First-principles data

Calculations on Ru at the Al position in wurtzite AlN (1 out of 36) with PET-OMat-S (machine-learned potential) yield a substitution energy of 6.38 eV.
With DFT-PBEsol, we obtain for Hf2Ta3NbW2Si4 in Pm a longitudinal speed of sound in a polycrystal of 5.332 km/s, a transverse speed of sound in a polycrystal of 2.954 km/s and an elastic Debye temperature of 389.4 K.